Simulation summary

[rev-vdW-DF2] titanium(IV) selenide (TiSe2) [P63/mmc, No. 194]: density of states within about 0.2 eV of the Fermi level = 0.408 states/eV per atom
[r²SCAN] In5Cu3Ni2 [P3m1, No. 156]: density of states within about 0.2 eV of the Fermi level = 0.496 states/eV per atom